Computed values

Calculations on θ-CuAl2(101) (Al/Cu termination) with a CH adlayer (1.41 nm² cell) with r2SCAN+rVV10//rev-vdW-DF2 (remark: not checked against measurements) yield a mean formation energy per adsorbate at 0.7 per nm², against CH4(g) and H2(g) of 1.73 eV and a mean formation energy per adsorbate at 2.1 per nm², against CH4(g) and H2(g) of 1.65 eV.
With optB88-vdW//rev-vdW-DF2, we obtain for acetylacetonate adsorbed on Rh(100) (1.16 nm² cell, acac: acetylacetonate) (remark: not checked against measurements; a forced packing, past saturation) an adsorbate formation energy, averaged over all adsorbates at 5.2/nm², with respect to CH4(g), H2O(g) and H2(g) of 5.03 eV.
Calculations on an adlayer of atomic F on Al/Cu-terminated η2-CuAl(001) (axes b < c < a) (1.23 nm² cell) with RPBE//rev-vdW-DF2 (remark: not checked against measurements; the surface itself rearranges; may be far too high, as forms that rebuild the surface were set aside) yield an average formation energy per adsorbate at a coverage of 8.1 nm⁻², relative to gas-phase F2 of -4.08 eV.